Relaxed structures from a DFT study of these cases:
- MoF6 adsorbed on a full inhibitor layer of acetylacetone (enol) (bound by Hacac → C5H7O2* + ½ H2; 3.3 per nm²) on bare Mo(110)
- the reaction MoF6 → MoF4* + F* + F* at a full inhibitor layer of acetylacetone (enol) (bound by Hacac → C5H7O2* + ½ H2; 3.3 per nm²) on bare Mo(110)
- the reaction MoF6 → MoF5* + F* at a full inhibitor layer of acetylacetone (enol) (bound by Hacac → C5H7O2* + ½ H2; 3.3 per nm²) on bare Mo(110)
- the reaction [C5H7O2]* + MoF6 → F* + [C5H7O2]MoF5* at a full inhibitor layer of acetylacetone (enol) (bound by Hacac → C5H7O2* + ½ H2; 3.3 per nm²) on bare Mo(110)

They can include metastable forms and reference structures, such as a clean host or a free molecule. Learned potentials proposed many of the starting structures, and made any amorphous part.

A slab (C25F6H35Mo89O10), relaxed in r2SCAN+rVV10 with the first 44 atoms held:
165
Lattice="12.9631 0 0 -6.1003 11.8623 0 0 0 27.5" pbc="T T F"
Mo 6.482 0 6
Mo 9.15 0.539 6
Mo 11.819 1.078 6
Mo 1.525 1.618 6
Mo 4.194 2.157 6
Mo 6.863 2.696 6
Mo 9.532 3.235 6
Mo -0.762 3.774 6
Mo 1.906 4.314 6
Mo 4.575 4.853 6
Mo 7.244 5.392 6
Mo -3.05 5.931 6
Mo -0.381 6.47 6
Mo 2.288 7.01 6
Mo 4.957 7.549 6
Mo 7.625 8.088 6
Mo -2.669 8.627 6
Mo 0 9.166 6
Mo 2.669 9.706 6
Mo 5.338 10.245 6
Mo -4.957 10.784 6
Mo -2.288 11.323 6
Mo 0 0 8.223
Mo 2.669 0.539 8.223
Mo 5.338 1.078 8.223
Mo 8.007 1.618 8.223
Mo 10.676 2.157 8.223
Mo 0.381 2.696 8.223
Mo 3.05 3.235 8.223
Mo 5.719 3.774 8.223
Mo 8.388 4.314 8.223
Mo -1.906 4.853 8.223
Mo 0.763 5.392 8.223
Mo 3.431 5.931 8.223
Mo 6.1 6.47 8.223
Mo 8.769 7.01 8.223
Mo -1.525 7.549 8.223
Mo 1.144 8.088 8.223
Mo 3.813 8.627 8.223
Mo 6.482 9.166 8.223
Mo -3.813 9.706 8.223
Mo -1.144 10.245 8.223
Mo 1.525 10.784 8.223
Mo 4.194 11.323 8.223
Mo 9.149 0.517 10.407
Mo 11.809 1.065 10.421
Mo 6.867 2.678 10.417
Mo 9.522 3.273 10.444
Mo -0.749 3.771 10.437
Mo 1.898 4.331 10.38
Mo 7.262 5.392 10.437
Mo 7.648 8.074 10.391
Mo -2.691 8.654 10.408
Mo -2.291 11.319 10.449
Mo 1.544 1.603 10.466
Mo 4.206 2.142 10.506
Mo 4.587 4.853 10.506
Mo -3.033 5.949 10.478
Mo -0.377 6.491 10.487
Mo 2.285 7.026 10.515
Mo 4.964 7.546 10.458
Mo -0.01 9.174 10.491
Mo 2.669 9.694 10.523
Mo 5.355 10.233 10.459
Mo -4.956 10.798 10.508
Mo 0.386 11.851 10.466
Mo 10.686 2.135 12.549
Mo 12.879 0.103 12.609
Mo 5.252 1.103 12.615
Mo 8.048 1.617 12.618
Mo 0.398 2.792 12.57
Mo 2.905 3.247 12.648
Mo 8.386 4.288 12.627
Mo 3.521 5.837 12.614
Mo 8.819 6.939 12.604
Mo -1.592 7.689 12.627
Mo 6.483 9.059 12.588
Mo -3.824 9.776 12.647
Mo -1.156 10.282 12.646
Mo 1.49 10.844 12.614
Mo 5.916 3.768 12.712
Mo 0.769 5.441 12.66
Mo 6.169 6.514 12.656
Mo 3.819 8.672 12.674
Mo 4.174 11.308 12.672
Mo 2.589 0.555 12.784
Mo -1.683 4.848 12.763
Mo 1.127 8.062 12.764
O 8.756 0.066 14.135
O -1.386 3.185 14.138
O 9.67 5.481 14.064
O 5.204 2.468 14.218
O 4.852 6.431 14.233
O 0.377 9.942 14.246
O 5.649 11.218 14.206
O 1.223 0.355 14.33
O 0.811 6.535 14.351
O 2.633 8.427 14.428
C 7.599 9.805 14.412
C 9.293 2.413 14.519
C 3.791 4.345 14.483
C 5.136 5.054 14.501
C 3.907 2.884 14.606
C -0.465 5.925 14.616
C -2.911 6.739 14.601
C 6.095 9.951 14.568
C 8.358 1.3 14.71
C 10.734 2.194 14.685
C -1.482 7.006 14.689
C -4.458 10.953 14.709
H 8.887 3.347 14.929
H 7.907 8.959 15.015
H 3.055 4.777 15.172
H -1.245 7.77 15.435
H 8.126 7.115 15.529
C 0.371 9.843 15.561
H -1.211 11.241 15.644
H 6.543 0.674 15.655
H -0.625 1.253 15.736
H 6.874 5.448 15.732
C 2.376 8.396 15.705
H 0.377 4.27 15.752
C 5.927 4.911 15.783
C 9.192 7.13 15.768
H 3.754 1.193 15.858
C 7.469 1.191 15.895
C 11.295 1.531 15.892
C 3.466 2.24 15.882
C -0.342 5.084 15.871
C 5.538 9.517 15.889
H 4.454 9.638 15.9
H 2.386 2.302 16.022
H 6.153 3.867 15.986
H 4.07 7.167 16.129
H -3.494 8.12 16.122
H 5.787 8.477 16.097
H 10.721 0.643 16.151
H -1.305 4.66 16.156
C -0.829 10.401 16.23
C -4.011 10.955 16.152
H 7.224 2.183 16.27
C 1.331 9.138 16.256
H -1.625 9.652 16.254
H -3.174 11.608 16.355
H -3.769 9.957 16.505
H 5.35 5.297 16.632
H 9.36 6.416 16.58
C 3.13 7.456 16.582
H 7.988 0.661 16.703
H 11.226 2.231 16.732
H 3.969 2.706 16.738
H -0.009 5.736 16.688
H 2.522 6.552 16.704
H 5.946 10.143 16.691
H -4.857 11.32 16.748
F 9.236 4.153 16.851
H 1.196 9.067 17.328
H -0.62 10.713 17.253
H 3.291 7.88 17.574
F 7.162 3.572 18.369
F 9.31 2.063 18.464
Mo 8.976 3.889 18.714
F 10.804 4.189 18.932
F 8.633 5.721 18.851
F 8.734 3.654 20.531

A slab (C25F6H35Mo89O10), relaxed in r2SCAN+rVV10 with the first 44 atoms held:
165
Lattice="12.9631 0 0 -6.1003 11.8623 0 0 0 27.5" pbc="T T F"
Mo 6.482 0 6
Mo 9.15 0.539 6
Mo 11.819 1.078 6
Mo 1.525 1.618 6
Mo 4.194 2.157 6
Mo 6.863 2.696 6
Mo 9.532 3.235 6
Mo -0.762 3.774 6
Mo 1.906 4.314 6
Mo 4.575 4.853 6
Mo 7.244 5.392 6
Mo -3.05 5.931 6
Mo -0.381 6.47 6
Mo 2.288 7.01 6
Mo 4.957 7.549 6
Mo 7.625 8.088 6
Mo -2.669 8.627 6
Mo 0 9.166 6
Mo 2.669 9.706 6
Mo 5.338 10.245 6
Mo -4.957 10.784 6
Mo -2.288 11.323 6
Mo 0 0 8.223
Mo 2.669 0.539 8.223
Mo 5.338 1.078 8.223
Mo 8.007 1.618 8.223
Mo 10.676 2.157 8.223
Mo 0.381 2.696 8.223
Mo 3.05 3.235 8.223
Mo 5.719 3.774 8.223
Mo 8.388 4.314 8.223
Mo -1.906 4.853 8.223
Mo 0.763 5.392 8.223
Mo 3.431 5.931 8.223
Mo 6.1 6.47 8.223
Mo 8.769 7.01 8.223
Mo -1.525 7.549 8.223
Mo 1.144 8.088 8.223
Mo 3.813 8.627 8.223
Mo 6.482 9.166 8.223
Mo -3.813 9.706 8.223
Mo -1.144 10.245 8.223
Mo 1.525 10.784 8.223
Mo 4.194 11.323 8.223
Mo 9.147 0.516 10.41
Mo 11.808 1.067 10.421
Mo 6.868 2.68 10.416
Mo 9.523 3.274 10.445
Mo -0.751 3.77 10.435
Mo 1.897 4.33 10.377
Mo 7.263 5.394 10.437
Mo 7.648 8.074 10.394
Mo -2.69 8.657 10.41
Mo 1.542 1.602 10.467
Mo 4.205 2.142 10.502
Mo 4.588 4.855 10.503
Mo -3.034 5.95 10.48
Mo -0.38 6.489 10.483
Mo 2.283 7.03 10.514
Mo 4.965 7.545 10.457
Mo -0.007 9.177 10.492
Mo 2.674 9.697 10.522
Mo 5.357 10.233 10.458
Mo -4.956 10.797 10.508
Mo -2.291 11.319 10.451
Mo 0.387 11.847 10.469
Mo 12.873 0.099 12.611
Mo 5.251 1.109 12.604
Mo 8.045 1.618 12.61
Mo 10.687 2.142 12.553
Mo 0.399 2.791 12.57
Mo 2.907 3.248 12.643
Mo 8.389 4.29 12.632
Mo 3.52 5.833 12.611
Mo 8.826 6.938 12.611
Mo -1.581 7.705 12.626
Mo 6.484 9.062 12.588
Mo 1.485 10.838 12.634
Mo 5.916 3.773 12.709
Mo 0.768 5.428 12.653
Mo 6.17 6.513 12.659
Mo 1.149 8.049 12.735
Mo 3.825 8.67 12.675
Mo -3.829 9.776 12.655
Mo -1.156 10.287 12.655
Mo 4.173 11.318 12.673
Mo 2.582 0.557 12.782
Mo -1.684 4.851 12.767
O 8.759 0.074 14.129
O 9.681 5.502 14.072
O 5.208 2.466 14.209
O -1.4 3.191 14.152
O 4.837 6.434 14.228
O 5.639 11.224 14.215
O 1.211 0.353 14.33
O 0.827 6.527 14.336
O 0.292 10.149 14.325
O 2.554 8.518 14.41
C 7.587 9.804 14.414
C 9.271 2.428 14.505
C 3.791 4.336 14.491
C 5.128 5.058 14.503
C 3.912 2.877 14.597
C -0.457 5.934 14.608
C -2.893 6.768 14.597
C 6.075 9.951 14.563
C 8.342 1.307 14.698
C 10.71 2.208 14.69
C -1.461 7.028 14.681
C -4.495 10.957 14.745
H 8.858 3.36 14.918
H 7.888 8.955 15.017
H 3.05 4.761 15.179
H -1.22 7.781 15.437
H 6.54 0.653 15.64
H 8.167 7.106 15.595
C 0.244 9.856 15.597
H -1.851 9.982 15.641
H 3.683 1.127 15.742
H 6.852 5.492 15.736
C 2.294 8.446 15.687
H 12.298 1.291 15.785
C 3.461 2.187 15.843
H 0.363 4.274 15.754
C 5.917 4.934 15.786
C 9.241 7.17 15.782
C 7.455 1.188 15.884
C 11.243 1.539 15.907
C -0.344 5.099 15.868
C 5.52 9.512 15.885
H 4.437 9.639 15.898
H 2.39 2.303 16.011
H 6.162 3.896 15.996
H 10.687 0.629 16.124
H 4.002 7.219 16.057
H -3.464 8.182 16.085
H 5.765 8.471 16.09
H -1.315 4.689 16.152
C -4.113 10.979 16.208
H 7.192 2.175 16.255
C 1.222 9.129 16.254
C -1.009 10.26 16.282
H -1.048 11.348 16.393
H -3.277 11.624 16.443
C 3.079 7.51 16.542
H 5.333 5.317 16.632
H 9.475 6.499 16.613
H -3.907 9.985 16.595
H 7.978 0.663 16.693
H 4.01 2.571 16.712
H -0.006 5.751 16.682
H 2.474 6.606 16.684
H 5.933 10.133 16.688
H 11.122 2.221 16.758
F 8.998 4.184 16.831
H -4.982 11.371 16.751
H 1.063 8.967 17.312
H -1.118 9.803 17.264
H 3.274 7.933 17.528
F 7.044 3.312 18.38
F 7.682 5.869 18.356
Mo 8.619 4.281 18.688
F 9.561 2.685 18.89
F 10.197 5.261 18.878
F 8.259 4.389 20.498

A slab (C25F6H35Mo89O10, net moment 0.9 μB), relaxed in r2SCAN+rVV10 with the first 44 atoms held:
165
Lattice="12.9631 0 0 -6.1003 11.8623 0 0 0 27.5" pbc="T T F"
Mo 6.482 0 6
Mo 9.15 0.539 6
Mo 11.819 1.078 6
Mo 1.525 1.618 6
Mo 4.194 2.157 6
Mo 6.863 2.696 6
Mo 9.532 3.235 6
Mo -0.762 3.774 6
Mo 1.906 4.314 6
Mo 4.575 4.853 6
Mo 7.244 5.392 6
Mo -3.05 5.931 6
Mo -0.381 6.47 6
Mo 2.288 7.01 6
Mo 4.957 7.549 6
Mo 7.625 8.088 6
Mo -2.669 8.627 6
Mo 0 9.166 6
Mo 2.669 9.706 6
Mo 5.338 10.245 6
Mo -4.957 10.784 6
Mo -2.288 11.323 6
Mo 0 0 8.223
Mo 2.669 0.539 8.223
Mo 5.338 1.078 8.223
Mo 8.007 1.618 8.223
Mo 10.676 2.157 8.223
Mo 0.381 2.696 8.223
Mo 3.05 3.235 8.223
Mo 5.719 3.774 8.223
Mo 8.388 4.314 8.223
Mo -1.906 4.853 8.223
Mo 0.763 5.392 8.223
Mo 3.431 5.931 8.223
Mo 6.1 6.47 8.223
Mo 8.769 7.01 8.223
Mo -1.525 7.549 8.223
Mo 1.144 8.088 8.223
Mo 3.813 8.627 8.223
Mo 6.482 9.166 8.223
Mo -3.813 9.706 8.223
Mo -1.144 10.245 8.223
Mo 1.525 10.784 8.223
Mo 4.194 11.323 8.223
Mo 9.148 0.517 10.406
Mo 11.809 1.065 10.42
Mo 6.868 2.678 10.418
Mo 9.522 3.272 10.444
Mo -0.749 3.771 10.436
Mo 1.898 4.331 10.381
Mo 7.261 5.392 10.437
Mo 7.647 8.075 10.392
Mo -2.69 8.654 10.408
Mo -2.291 11.319 10.449
Mo 1.544 1.603 10.466
Mo 4.206 2.141 10.506
Mo 4.587 4.853 10.507
Mo -3.034 5.949 10.478
Mo -0.376 6.49 10.487
Mo 2.285 7.026 10.515
Mo 4.964 7.545 10.457
Mo -0.01 9.174 10.49
Mo 2.669 9.694 10.522
Mo 5.356 10.232 10.459
Mo -4.955 10.797 10.508
Mo 0.386 11.85 10.465
Mo 10.685 2.135 12.547
Mo 12.879 0.101 12.608
Mo 5.253 1.101 12.614
Mo 8.049 1.613 12.618
Mo 0.397 2.791 12.57
Mo 2.905 3.248 12.647
Mo 8.387 4.285 12.631
Mo 3.522 5.835 12.615
Mo 8.82 6.938 12.603
Mo -1.591 7.69 12.625
Mo 6.484 9.059 12.59
Mo -3.826 9.775 12.648
Mo -1.157 10.281 12.645
Mo 1.491 10.843 12.614
Mo 5.917 3.767 12.713
Mo 0.77 5.443 12.661
Mo 6.169 6.515 12.655
Mo 3.819 8.67 12.675
Mo 4.173 11.311 12.674
Mo 2.587 0.555 12.784
Mo -1.682 4.848 12.762
Mo 1.125 8.062 12.764
O 8.755 0.066 14.133
O -1.388 3.184 14.135
O 9.667 5.486 14.057
O 5.197 2.467 14.214
O 4.858 6.427 14.234
O 0.376 9.94 14.245
O 5.649 11.216 14.204
O 1.222 0.353 14.33
O 0.806 6.538 14.351
O 2.631 8.426 14.428
C 7.599 9.803 14.412
C 9.292 2.412 14.517
C 3.789 4.344 14.486
C 5.136 5.049 14.501
C 3.903 2.884 14.607
C -0.47 5.926 14.616
C -2.915 6.734 14.609
C 6.094 9.951 14.568
C 8.359 1.3 14.711
C 10.733 2.195 14.685
C -1.49 7.005 14.689
C -4.462 10.952 14.712
H 8.891 3.346 14.936
H 7.905 8.957 15.016
H 3.054 4.777 15.175
H -1.25 7.772 15.431
H 8.118 7.111 15.525
C 0.369 9.842 15.561
H -1.206 11.246 15.648
H 6.541 0.678 15.652
H -0.625 1.256 15.735
H 6.881 5.429 15.73
C 2.375 8.395 15.705
H 0.368 4.269 15.754
C 5.929 4.901 15.781
C 9.183 7.126 15.77
H 3.745 1.188 15.851
C 7.468 1.191 15.894
C 11.295 1.532 15.89
C 3.462 2.236 15.881
C -0.35 5.085 15.871
C 5.538 9.518 15.891
H 4.454 9.641 15.902
H 2.383 2.302 16.023
H 6.146 3.857 15.989
H 4.068 7.164 16.128
H -3.503 8.115 16.128
H 5.787 8.478 16.1
H 10.72 0.645 16.152
H -1.314 4.664 16.156
H -1.629 9.654 16.242
C -0.83 10.4 16.228
C -4.015 10.954 16.155
H 7.231 2.182 16.275
C 1.329 9.137 16.256
H -3.175 11.603 16.359
H -3.778 9.955 16.509
H 5.357 5.295 16.631
H 9.344 6.409 16.579
C 3.13 7.457 16.582
H 7.987 0.658 16.699
H 11.222 2.234 16.729
H 3.969 2.697 16.737
H -0.017 5.736 16.689
H 2.519 6.555 16.709
H 5.948 10.145 16.692
H -4.859 11.323 16.75
F 9.268 4.186 16.775
H 1.195 9.067 17.328
H -0.626 10.701 17.256
H 3.294 7.883 17.572
F 7.192 3.554 18.312
F 9.302 2.078 18.407
Mo 9 3.912 18.665
F 8.681 5.752 18.802
F -2.143 4.253 18.89
F 8.751 3.678 20.499

A slab (C25H35Mo88O10), relaxed in r2SCAN+rVV10 with the first 44 atoms held:
158
Lattice="12.9631 0 0 -6.1003 11.8623 0 0 0 25" pbc="T T F"
Mo 6.482 0 6
Mo 9.15 0.539 6
Mo 11.819 1.078 6
Mo 1.525 1.618 6
Mo 4.194 2.157 6
Mo 6.863 2.696 6
Mo 9.532 3.235 6
Mo -0.762 3.774 6
Mo 1.906 4.314 6
Mo 4.575 4.853 6
Mo 7.244 5.392 6
Mo -3.05 5.931 6
Mo -0.381 6.47 6
Mo 2.288 7.01 6
Mo 4.957 7.549 6
Mo 7.625 8.088 6
Mo -2.669 8.627 6
Mo 0 9.166 6
Mo 2.669 9.706 6
Mo 5.338 10.245 6
Mo -4.957 10.784 6
Mo -2.288 11.323 6
Mo 0 0 8.223
Mo 2.669 0.539 8.223
Mo 5.338 1.078 8.223
Mo 8.007 1.618 8.223
Mo 10.676 2.157 8.223
Mo 0.381 2.696 8.223
Mo 3.05 3.235 8.223
Mo 5.719 3.774 8.223
Mo 8.388 4.314 8.223
Mo -1.906 4.853 8.223
Mo 0.763 5.392 8.223
Mo 3.431 5.931 8.223
Mo 6.1 6.47 8.223
Mo 8.769 7.01 8.223
Mo -1.525 7.549 8.223
Mo 1.144 8.088 8.223
Mo 3.813 8.627 8.223
Mo 6.482 9.166 8.223
Mo -3.813 9.706 8.223
Mo -1.144 10.245 8.223
Mo 1.525 10.784 8.223
Mo 4.194 11.323 8.223
Mo 9.15 0.531 10.416
Mo 11.817 1.073 10.427
Mo 6.846 2.674 10.419
Mo 9.517 3.271 10.432
Mo -0.76 3.763 10.429
Mo 1.892 4.33 10.367
Mo -0.362 6.477 10.397
Mo 5.354 10.242 10.443
Mo 6.487 0.004 10.474
Mo 1.53 1.597 10.457
Mo 4.198 2.145 10.492
Mo 4.579 4.861 10.496
Mo 7.259 5.398 10.451
Mo -3.008 5.953 10.5
Mo 2.298 7.053 10.455
Mo 4.963 7.553 10.484
Mo 7.655 8.051 10.452
Mo -2.673 8.616 10.461
Mo -0.007 9.2 10.487
Mo 2.687 9.719 10.497
Mo -4.969 10.781 10.519
Mo -2.323 11.294 10.507
Mo 10.703 2.142 12.545
Mo 0.758 5.44 12.491
Mo -0.054 0.12 12.635
Mo 5.21 1.116 12.626
Mo 8.06 1.629 12.625
Mo 0.373 2.825 12.6
Mo 2.879 3.235 12.628
Mo 8.319 4.238 12.577
Mo 3.395 5.878 12.58
Mo -1.45 7.598 12.634
Mo 1.163 8.026 12.589
Mo 6.464 9.112 12.557
Mo 1.527 10.87 12.634
Mo 2.587 0.58 12.692
Mo 5.86 3.773 12.714
Mo -1.788 4.96 12.675
Mo 3.869 8.68 12.687
Mo -1.089 10.326 12.694
Mo 4.188 11.298 12.67
Mo 6.138 6.367 12.786
Mo 8.605 6.951 12.804
Mo -3.841 9.642 12.863
O 9.566 5.254 14.022
O -1.353 3.284 14.102
O -2.068 9.064 14.116
O 8.815 0.039 14.187
O 4.609 6.593 14.197
O 5.599 11.352 14.234
O 1.309 0.178 14.301
O 5.189 2.516 14.275
O 0.358 10.36 14.339
C 3.707 4.399 14.412
O 2.35 8.405 14.373
C 9.38 2.381 14.54
C 4.972 5.239 14.537
C 7.344 9.736 14.548
C 3.872 2.936 14.574
C 5.897 10.042 14.566
C 8.437 1.286 14.717
C 10.832 2.222 14.656
C -2.105 7.709 14.652
C -4.53 10.725 14.726
H 8.951 3.312 14.906
C 8.981 6.101 14.942
C -3.506 7.421 14.913
H 2.923 4.779 15.078
H 7.504 8.86 15.166
H -0.128 7.595 15.544
H 6.542 0.87 15.644
C 0.393 10.21 15.622
H 3.35 1.222 15.731
H -0.468 1.345 15.694
H -3.988 8.051 15.656
C 2.2 8.517 15.668
C 3.327 2.304 15.818
C -1.165 7.374 15.779
C 5.183 9.611 15.82
H 4.118 9.842 15.766
H -1.226 11.555 15.827
C 7.516 1.275 15.889
C 11.457 1.629 15.874
H -1.235 6.294 15.94
H 2.289 2.599 15.978
H 7.903 4.571 16.038
C 5.486 5.196 15.954
H 5.318 8.546 15.995
H 6.187 6.006 16.133
H 3.807 7.19 16.116
C -3.994 10.742 16.135
H 10.903 0.75 16.199
H 7.36 2.301 16.225
H 5.958 4.237 16.162
C 8.554 5.424 16.199
H -3.153 11.412 16.245
C 1.357 9.439 16.263
C -0.727 10.783 16.412
H 2.21 6.589 16.513
C 2.849 7.483 16.524
H -3.688 9.752 16.471
H 4.645 5.304 16.65
H -1.462 10.013 16.644
H 7.956 0.704 16.718
H 11.426 2.379 16.677
H 3.925 2.598 16.692
H 9.472 5.064 16.684
H -1.442 7.872 16.721
H 5.598 10.161 16.675
H -4.789 11.096 16.804
H 8.076 6.125 16.881
H 1.29 9.4 17.343
H -0.364 11.2 17.353
H 2.951 7.817 17.557

A slab (C25F6H35Mo89O10), relaxed in r2SCAN+rVV10 with the first 44 atoms held:
165
Lattice="12.9631 0 0 -6.1003 11.8623 0 0 0 27.5" pbc="T T F"
Mo 6.482 0 6
Mo 9.15 0.539 6
Mo 11.819 1.078 6
Mo 1.525 1.618 6
Mo 4.194 2.157 6
Mo 6.863 2.696 6
Mo 9.532 3.235 6
Mo -0.762 3.774 6
Mo 1.906 4.314 6
Mo 4.575 4.853 6
Mo 7.244 5.392 6
Mo -3.05 5.931 6
Mo -0.381 6.47 6
Mo 2.288 7.01 6
Mo 4.957 7.549 6
Mo 7.625 8.088 6
Mo -2.669 8.627 6
Mo 0 9.166 6
Mo 2.669 9.706 6
Mo 5.338 10.245 6
Mo -4.957 10.784 6
Mo -2.288 11.323 6
Mo 0 0 8.223
Mo 2.669 0.539 8.223
Mo 5.338 1.078 8.223
Mo 8.007 1.618 8.223
Mo 10.676 2.157 8.223
Mo 0.381 2.696 8.223
Mo 3.05 3.235 8.223
Mo 5.719 3.774 8.223
Mo 8.388 4.314 8.223
Mo -1.906 4.853 8.223
Mo 0.763 5.392 8.223
Mo 3.431 5.931 8.223
Mo 6.1 6.47 8.223
Mo 8.769 7.01 8.223
Mo -1.525 7.549 8.223
Mo 1.144 8.088 8.223
Mo 3.813 8.627 8.223
Mo 6.482 9.166 8.223
Mo -3.813 9.706 8.223
Mo -1.144 10.245 8.223
Mo 1.525 10.784 8.223
Mo 4.194 11.323 8.223
Mo 9.163 0.549 10.444
Mo 11.792 1.091 10.446
Mo 1.537 1.594 10.449
Mo 6.868 2.678 10.411
Mo -0.765 3.761 10.425
Mo 1.893 4.353 10.413
Mo 7.256 5.397 10.445
Mo -3.025 5.928 10.422
Mo -0.35 6.479 10.44
Mo 7.647 8.069 10.387
Mo -2.679 8.641 10.419
Mo 6.487 -0.001 10.488
Mo 4.195 2.139 10.493
Mo 9.536 3.27 10.474
Mo 4.577 4.848 10.503
Mo 2.302 7.031 10.507
Mo 4.955 7.536 10.466
Mo 0.004 9.186 10.487
Mo 2.686 9.718 10.496
Mo 5.358 10.25 10.458
Mo -4.96 10.797 10.5
Mo -2.285 11.305 10.459
Mo 0.429 2.68 12.501
Mo -1.499 7.561 12.523
Mo 12.889 0.102 12.639
Mo 5.236 1.077 12.582
Mo 8.055 1.688 12.628
Mo 2.967 3.205 12.627
Mo 8.337 4.329 12.611
Mo -1.87 4.94 12.639
Mo 0.701 5.418 12.559
Mo 8.732 7.011 12.632
Mo 3.837 8.715 12.638
Mo 6.46 9.086 12.569
Mo 2.592 0.503 12.747
Mo 5.876 3.791 12.701
Mo 3.497 5.837 12.712
Mo 6.087 6.523 12.667
Mo 1.214 8.117 12.695
Mo -3.841 9.732 12.664
Mo -1.091 10.274 12.703
Mo 1.506 10.854 12.679
Mo 4.162 11.407 12.668
Mo 10.731 2.232 12.788
O 8.685 0.081 14.137
O 9.519 5.458 14.098
F 1.733 6.438 14.093
O -0.695 8.602 14.137
O 5.288 2.412 14.192
O 5.642 11.207 14.21
O 1.235 0.292 14.347
O 4.889 6.309 14.332
O 2.473 8.897 14.344
C -2.912 7.799 14.427
C 7.555 9.76 14.429
O 0.242 10.803 14.429
C 3.795 4.213 14.526
F -0.388 4.963 14.484
C 6.043 9.924 14.545
C 9.2 2.337 14.607
C 3.973 2.757 14.565
F 1.103 3.034 14.556
C 5.133 4.918 14.561
C -1.482 7.565 14.649
C 8.165 1.303 14.69
C 9.107 6.705 14.7
O 11.469 2.822 14.844
H -3.241 8.757 14.848
C -4.539 10.903 14.794
C 10.525 1.848 14.971
H 8.909 3.301 15.031
H 7.815 8.9 15.041
H 3.037 4.598 15.218
H 3.762 0.902 15.523
C 2.201 8.771 15.623
C 0.223 10.316 15.634
H 6.302 1.016 15.745
C 3.538 1.945 15.74
H 6.961 4.749 15.733
C 5.469 9.459 15.85
H -1.847 10.606 15.756
C 7.344 1.238 15.937
C 5.885 4.681 15.857
H 3.736 7.299 15.87
H 4.401 9.663 15.875
H 2.483 2.038 15.967
Mo -0.15 3.631 15.995
H 0.028 6.756 15.958
C -1.021 7.039 15.961
H 5.633 8.391 15.985
H 10.061 0.073 16.091
C 10.711 0.941 16.147
C 8.488 6.614 16.07
H 7.409 6.749 16.072
H 11.743 0.612 16.221
H 5.662 3.688 16.238
C 1.198 9.513 16.223
H -1.623 6.194 16.276
C -4.192 10.903 16.267
H 7.389 2.212 16.423
C 2.899 7.719 16.42
C -0.993 10.64 16.429
H 8.717 5.643 16.518
H 7.761 0.499 16.629
H 4.113 2.238 16.629
H 5.563 5.415 16.606
H 2.192 6.906 16.621
H -3.852 9.924 16.607
H -3.472 11.659 16.553
H 8.928 7.371 16.723
H -1.157 7.83 16.709
H 5.924 10 16.688
H -5.118 11.143 16.803
H -0.937 11.65 16.841
F 0.448 2.133 16.941
F 1.103 4.749 16.927
H 10.464 1.512 17.052
F -1.528 4.258 17.116
H 1.03 9.285 17.268
H -1.144 9.946 17.253
H 3.231 8.109 17.384
